Simulation summary

## TiMn₂Se₆ (space group P3̄m1), 4 GPa
hybrid DFT (HSE06) results
total magnetic moment per atom: 0.68 μ_B/atom

## Ni₃Co₇ (space group C2/m), with the lattice vectors of Ni₃Cu₇
DFT (r2SCAN) results
total magnetic moment per atom: 1.51 μ_B/atom

## La₂Fe₂O₃S₂ (space group I4/mmm), uniaxial strain ε = +2.4% along [110]
hybrid DFT (HSE06) results
total magnetic moment per atom: 0.89 μ_B/atom

## H₂V₂O₅ (space group C2/m), under biaxial strain of +1.2% in the (001) plane
DFT (r2SCAN) results
total magnetic moment per atom: 0.22 μ_B/atom